First-principles data

1. NaCl(100)/BaZnOS(010) interface: r2SCAN+rVV10 with HSE06 band edges valence offset (film less substrate) -2.82 eV, conduction offset (film less substrate) 0.492 eV
2. InP(111)B/Bi₂Se₃(0001) interface: r2SCAN+rVV10 with HSE06 band edges valence offset (film less substrate) 0.855 eV, conduction offset (film less substrate) 2.02 eV
3. CaWO₄(001)/CaNb₂O₆(010) interface: r2SCAN+rVV10 with HSE06 band edges valence offset (film less substrate) 0.0325 eV, conduction offset (film less substrate) 0.329 eV
4. Fm-3m LiCl(100) on R-3m KTbS2(0001): r2SCAN+rVV10 with HSE06 band edges (remark: 4f levels left out) valence offset (film less substrate) -4.81 eV, conduction offset (film less substrate) -0.0563 eV
5. Fm-3m NaBr(100) on P-62m CaAgP(10-10): r2SCAN+rVV10 with HSE06 band edges valence offset (film less substrate) -4.33 eV, conduction offset (film less substrate) 0.862 eV
6. LiCl(100)/ZnCl₂(100) interface: r2SCAN+rVV10 with HSE06 band edges valence offset (film less substrate) -0.301 eV, conduction offset (film less substrate) 2.03 eV
7. KTbS₂(10-14)/monoclinic Ga₂O₃(100) interface: r2SCAN+rVV10 with HSE06 band edges (remark: 4f levels left out) valence offset (film less substrate) 2.30 eV, conduction offset (film less substrate) 1.27 eV
8. Fd-3m Si(100) on P63mc ZnO(11-20): r2SCAN+rVV10 with HSE06 band edges valence offset (film less substrate) 2.27 eV, conduction offset (film less substrate) 0.865 eV; vs observed: the interface of ZnO with Si: valence band offset = 3.37 eV (Si's edge is the higher, film, B-doped hydrogenated microcrystalline Si on Al-doped ZnO, corrected for band bending, hard X-ray photoelectron spectroscopy)
9. TiO₂(100) (P4₂/mnm)/GdNbO₄(010) interface: r2SCAN+rVV10 with HSE06 band edges (remark: 4f levels left out) valence offset (film less substrate) 0.543 eV, conduction offset (film less substrate) -1.27 eV
10. MgPSe₃(0001)/cubic GaN(111)A interface: r2SCAN+rVV10 with HSE06 band edges valence offset (film less substrate) 1.49 eV, conduction offset (film less substrate) 1.49 eV
11. NaCl(100)/Ba₃P₄(010) interface: r2SCAN+rVV10 with HSE06 band edges valence offset (film less substrate) -4.02 eV, conduction offset (film less substrate) 1.59 eV
12. Fm-3m SrTe(100) on I4/mmm Ca4Sb2O(001): r2SCAN+rVV10 with HSE06 band edges valence offset (film less substrate) -0.747 eV, conduction offset (film less substrate) 0.0864 eV
13. Fd-3m C(100) on Im-3 IrP3(100): r2SCAN+rVV10 with HSE06 band edges valence offset (film less substrate) -1.68 eV, conduction offset (film less substrate) 2.93 eV
14. TiO₂(110) (P4₂/mnm)/4H SiC(10-10) interface: r2SCAN+rVV10 with HSE06 band edges valence offset (film less substrate) -1.33 eV, conduction offset (film less substrate) -1.10 eV
15. AlN(10-10)/InPS₄(100) interface: r2SCAN+rVV10 with HSE06 band edges valence offset (film less substrate) -0.689 eV, conduction offset (film less substrate) 1.49 eV
16. CaF₂(110)/Ca₂Nb₂O₇(110) interface: r2SCAN+rVV10 with HSE06 band edges valence offset (film less substrate) -3.59 eV, conduction offset (film less substrate) 2.98 eV